Computed values

SrYZn2 [#123]
functional: DFT (r2SCAN)
reflectance (450 nm): 54 %
reflectance (550 nm): 54 %
reflectance (633 nm): 52 %
reflectance (650 nm): 53 %

C14H12N2O3 [#9]
functional: r2SCAN+rVV10 shifted to the HSE06 gap
refractive index at long wavelengths: 2.00
electronic permittivity: 4.01
refractive index at 589 nm: 2.28
birefringence at long wavelengths: 0.907
birefringence at 589 nm: 1.411
onset of direct absorption at 1 per μm: 2.69 eV

Zn2Sn2As3N [C2]
functional: DFT (r2SCAN)
field gradient Vzz (N): -3.03 ×10²¹ V/m²
field gradient's asymmetry (N): 0.92
quadrupole coupling size (N): 1.50 MHz
highest NQR line (N): 1.47 MHz

Li2PdI6 [#162]
functional: r2SCAN+rVV10
energy above hull: 19 meV/atom
cohesive energy: 2.50 eV/atom
density: 5.03 g/cm³
formation energy with spin-orbit coupling: -0.678 eV/atom